EuGe2-type CaSi2 (P-3m1)
functional: PBEsol
near-Fermi-level density of states (DOS, window half-width ≈ 0.2 eV): 0.203 states/eV per atom
mean magnitude of the group velocity on the Fermi surface: 6.585 10⁵ m/s

PbSnBr4 (C2/m, no. 12), free-standing 2D crystal, 2 layers
functional: HSE06@PBE
E_vac − E_VBM: 6.98 eV

NiSnSb2 (R3m, no. 160)
functional: PBE
average volume per atom: 29.6 A^3/atom

WMoO4 (Cmmm), (100) surface, 7.0 Å film
functional: PBEsol
vacuum work function: 5.59 eV